DFT results

According to r2SCAN+rVV10, K2CaHfSe4 (space group P2/m) has a calculated band gap of 1.22 eV.
According to PBE, antiperovskite AlSc3C (space group Pm-3m) has a shear modulus of 83 GPa and a Young's modulus of 196 GPa.
According to HSEsol, rhombohedral cesium germanium chloride (space group R3m) has a volume of 31.2 Å³/atom.
At the HSE06 level, ZnIn2Se4 (space group I-4) shows a calculated band gap of 1.94 eV. In experiments on ZnIn2Se4 (I-4), the band gap is 1.82 eV (defect chalcopyrite, photoelectric).
At the HSE06 level, arsenic trioxide (space group Fdd2) shows a calculated band gap of 4.72 eV. In the lab, As2O3 (phase not stated) shows a band gap of 4.0 eV (approximate value).
According to r2SCAN, SnThI (space group P4/nmm) has a volume of 32.6 Å³/atom.
According to r2SCAN, CuLi2F5 (space group C2/c) has a volume of 10.5 Å³/atom.
At the r2SCAN level, InAuLa (space group Pnma) shows an energy of formation of -0.83 eV/atom.